First-principles data

Q: What does rMS-RPBEl give for rhombohedral V3TiC3 (#160) (remark: doubtful: it includes the strain energy of another functional's geometry)?
A: The enthalpy of formation is -0.5 eV atom⁻¹.

Task: estimate the GW (G₀W₀@PBEsol) result for monoclinic Zn2Cd3Se3Te2 (#8) (-0.75% uniaxial strain along [100]).
Answer: theoretical direct gap E_g,dir 1.165 eV

Q: What does MS0 give for orthorhombic Au2PbSiSe4 (#23) (on the lattice of BaAu2SiSe4)?
A: The conduction-band effective mass is 0.54 m_e.

Q: What does PBEsol+DMFT give for tetragonal Al5PtCo4 (#123)?
A: The theoretical E_g is 0.0 eV.